Calculated properties

Formula	Space group	Case	Functional	Remark	Result
NbRuRhCu	Pmmm	on the lattice of NbRuNiCu	DFT-PBEsol	without LO-TO splitting	highest zone-center phonon 268 cm⁻¹
Ba2HgP2	I4/mmm	-	BLYP	-	elastic constant C44 -4.25 GPa